DFT results

## the gas-phase dissociative electron attachment e⁻ + SiCl(NMe2)3 → SiCl(NMe2)2 + NMe2⁻
B2GP-PLYP-D3(BJ)//ωB97X-D3(BJ) results
remark: not checked against measurements
thermochemical reaction threshold ΔE(0 K): 3.73 eV

## gas-phase dissociative electron attachment e⁻ + HfCpMe → HfMe + Cp⁻
B2GP-PLYP-D3(BJ)//ωB97X-D3(BJ) results
remark: not checked against measurements
thermochemical reaction threshold ΔE(0 K): 2.63 eV

## gas-phase dissociative ionization e⁻ + Mo(EtCp)2H2 → Mo(EtCp)2H⁺ + H + 2 e⁻
ωB97M-V//ωB97X-D3(BJ) results
remark: not checked against measurements; a ground state's spin is unsure
thermochemical reaction threshold ΔE(0 K): 8.58 eV

## dissociative electron ionisation of an isolated FeF molecule into Fe⁺, neutral F and 2 outgoing electrons
B2GP-PLYP-D3(BJ)//ωB97X-D3(BJ) results
remark: not checked against measurements; a ground state's spin is unsure
thermochemical reaction threshold ΔE(0 K): 12.39 eV

## gas-phase ion-pair formation e⁻ + WCl5(OiPr) → WCl4(OiPr)⁺ + Cl⁻ + e⁻
ωB97M-V//ωB97X-D3(BJ) results
remark: not checked against measurements
thermochemical reaction threshold ΔE(0 K): 6.55 eV

## gas-phase dissociative ionization e⁻ + AlMeEt → AlMe⁺ + C2H5 + 2 e⁻
PBE0-D3(BJ)//ωB97X-D3(BJ) results
remark: not checked against measurements
thermochemical reaction threshold ΔE(0 K): 9.36 eV

## gas-phase electron-impact dissociative ionization CF₃COOH + e⁻ → CF₃CO₂⁺ (weakly bound complex) + H + 2e⁻, parent molecule: trifluoroacetic acid
ωB97M-V//ωB97X-D3(BJ) results
thermochemical reaction threshold ΔE(0 K): 12.27 eV

## gas-phase dissociative ionization e⁻ + GeCl(NMe2)2 → Ge(NMe2)2⁺ + Cl + 2 e⁻
r2SCAN-D4//ωB97X-D3(BJ) results
remark: not checked against measurements
thermochemical reaction threshold ΔE(0 K): 9.54 eV

## gas-phase ion-pair formation e⁻ + Cu(acac)(OH2) → Cu(acac)⁻ + H2O⁺ + e⁻, acac: acetylacetonato
r2SCAN-D4//ωB97X-D3(BJ) results
remark: not checked against measurements
thermochemical reaction threshold ΔE(0 K): 12.63 eV

## the gas-phase dissociative ionization e⁻ + Ru(C2H4)(CO)4 → Ru(CO)4⁺ + C2H4 + 2 e⁻
PBE0-D3(BJ)//ωB97X-D3(BJ) results
remark: not checked against measurements
thermochemical reaction threshold ΔE(0 K): 8.71 eV

## the gas-phase dissociative electron attachment e⁻ + Ru(O)H → RuH + O⁻
PBE0-D3(BJ)//ωB97X-D3(BJ) results
remark: not checked against measurements
thermochemical reaction threshold ΔE(0 K): 3.42 eV

## the gas-phase dissociative electron attachment e⁻ + NbO(NH2)3 → Nb(NH2)3 + O⁻
B2GP-PLYP-D3(BJ)//ωB97X-D3(BJ) results
remark: not checked against measurements; a structure keeps a stray imaginary mode
thermochemical reaction threshold ΔE(0 K): 6.76 eV

## gas-phase ion-pair formation e⁻ + GeH3(iBu) → GeH3⁻ + iBu⁺ (rearranged) + e⁻
B2GP-PLYP-D3(BJ)//ωB97X-D3(BJ) results
remark: not checked against measurements
thermochemical reaction threshold ΔE(0 K): 8.14 eV

## dissociative electron attachment to gas-phase RuF₂Cl yielding Cl⁻ and RuF₂
B2GP-PLYP-D3(BJ)//ωB97X-D3(BJ) results
remark: not checked against measurements
thermochemical reaction threshold ΔE(0 K): -1.13 eV

## dissociative ionization of gaseous GaH₂(NH₂) by electron impact to give GaH₂ + NH₂⁺ + 2 e⁻
B2GP-PLYP-D3(BJ)//ωB97X-D3(BJ) results
remark: not checked against measurements
thermochemical reaction threshold ΔE(0 K): 15.08 eV

## dissociative ionization of gaseous Ir(C₂H₄)(CO) to Ir(C₂H₄)⁺ + CO + 2e⁻ by electron impact
PBE0-D3(BJ)//ωB97X-D3(BJ) results
remark: not checked against measurements
thermochemical reaction threshold ΔE(0 K): 10.01 eV

## gas-phase dissociative ionization e⁻ + SnMe(OMe)2 → SnMe(OMe)⁺ + OCH3 + 2 e⁻
PBE0-D3(BJ)//ωB97X-D3(BJ) results
remark: not checked against measurements
thermochemical reaction threshold ΔE(0 K): 9.69 eV

## gas-phase dissociative ionization e⁻ + HfCl(NMe2) → HfCl + NMe2⁺ + 2 e⁻
PBE0-D3(BJ)//ωB97X-D3(BJ) results
remark: not checked against measurements; the spin-orbit correction may lower a closed shell slightly too much; a ground state's spin is unsure; the ion is taken intact, though it has a lower isomer
thermochemical reaction threshold ΔE(0 K): 12.69 eV

## the gas-phase dissociative ionization e⁻ + Si(CH2Ph)Cl3 → Si(CH2Ph)Cl2 + Cl⁺ + 2 e⁻
B2GP-PLYP-D3(BJ)//ωB97X-D3(BJ) results
remark: not checked against measurements
thermochemical reaction threshold ΔE(0 K): 17.60 eV

## the gas-phase dissociative ionization e⁻ + AlH(nPr) → AlH⁺ + nPr + 2 e⁻
r2SCAN-D4//ωB97X-D3(BJ) results
remark: not checked against measurements
thermochemical reaction threshold ΔE(0 K): 9.88 eV

## gas-phase ion-pair formation e⁻ + GeMe3(OCH2CF3) → GeMe2(OCH2CF3)⁺ + CH3⁻ + e⁻
ωB97M-V//ωB97X-D3(BJ) results
remark: not checked against measurements
thermochemical reaction threshold ΔE(0 K): 9.76 eV

## the gas-phase dissociative ionization e⁻ + SiF(NH2)3 → Si(NH2)3⁺ + F + 2 e⁻
B2GP-PLYP-D3(BJ)//ωB97X-D3(BJ) results
remark: not checked against measurements
thermochemical reaction threshold ΔE(0 K): 12.29 eV

## gas-phase dissociative ionization e⁻ + Mo(C4H6)(CO) → Mo(CO)⁺ + 1,3-C4H6 + 2 e⁻, ligand: butadiene
B2GP-PLYP-D3(BJ)//ωB97X-D3(BJ) results
remark: not checked against measurements
thermochemical reaction threshold ΔE(0 K): 9.58 eV

## the gas-phase dissociative electron attachment e⁻ + B(SiH3)Cl2 → B(SiH3)Cl + Cl⁻
CCSD(T)//ωB97X-D3(BJ) results
remark: not checked against measurements
thermochemical reaction threshold ΔE(0 K): 1.50 eV